Q: What does DFT (r2SCAN) give for a silicon–fluorine defect pair (Si_C–Fᵢ) in 4H-carborundum (on the quasi-cubic site of C, net spin 1 μB at charge +2 and 0 μB at charge +1, in a metastable form at charge +2) (remark: one charge is never the lowest (negative U); one charge would lose its carrier to a band; this method missed its lab check)?
A: The double donor level (+/2+) above Ev is -0.14 eV and the double donor level (+/2+) below Ec is 2.75 eV.